orthorhombic Ra2PtAu2 in Cmcm, #63, (010)-oriented surface
functional: r2SCAN
work function: 1.70 eV

TaNiB2 in Cmcm, (111) surface
functional: r2SCAN
work function: 4.65 eV

trigonal LiMgHf2HgB7 in P-3m1, #164, (0001)-oriented surface
functional: r2SCAN
work function: 3.98 eV

trigonal Ta6CN2 in P-31m, #162, (20-21)-oriented surface
functional: PBEsol
work function: 3.68 eV